Computed values

1. orthorhombic KCuFeSe$_{2}$ (Cccm, orthorhombic): r2SCAN meta-GGA theoretical density 4.76 g/cc, ΔE vs. competing phases 15 meV/atom, cohesive energy per atom 3.62 eV atom⁻¹
2. rhombohedral Cs$_{2}$RbAg$_{3}$Bi$_{2}$ (R$\bar{3}$m, rhombohedral): r2SCAN+rVV10 volume per atom 36.6 A^3/atom